Calculated properties

a-WO₃ with 4.1 OH/nm² (W native oxide model), bis(acetylacetonato)dioxomolybdenum adsorbed, 1.46 nm² supercell, gas pressure 10 Pa by transition-state theory on rev-vdW-DF2//r2SCAN+rVV10 (remark: not checked against measurements; one patch of a glass that a learned potential made) => log10 of the fractional coverage of physisorbed or chemisorbed intact molecules in equilibrium with the gas at 250 °C, not counting reactions -3.7
wurtzite ZnO with Mg on 4.17% of the cation sites, stress-free, one quasi-random Zn46Mg2O48 cell, single domain by DFT (LDA) (remark: the same calculation in r2SCAN+rVV10 missed its lab check) => piezoelectric coefficient d33 11.9 pm/V, piezoelectric coefficient d31 -6.0 pm/V, piezoelectric coefficient d15 -13.9 pm/V, effective piezoelectric coefficient d33,f of a clamped film along c 5.65 pm/V
alpha-aluminium oxide, (Oᵢ + Oᵢ) complex, ground-state configuration in each charge state by DFT (r2SCAN) (remark: not checked against measurements) => relaxation volume (charge state +2, electron reservoir at the VBM) 23.1 Å3, relaxation volume (charge state +2, electron reservoir at the CBM) 39.0 Å3
amorphous Ga2O3, O atom (neighbours Ga at 1.86 Å (which has 4 O), Ga at 1.89 Å (5 O), Ga at 2.09 Å (5 O)), defect-free, quenched sample 3, 1 eV broadening, energy scale calibrated to ZnO's measured peak by LAK with a full core hole on r2SCAN geometries (remark: not checked against measurements; a learned potential made the glass) => O K-edge XANES peak height (absolute cross section, peak 1 of 2) 1.37 Mb, O K-edge absorption cross section at the 2nd of 2 peaks 0.89 Mb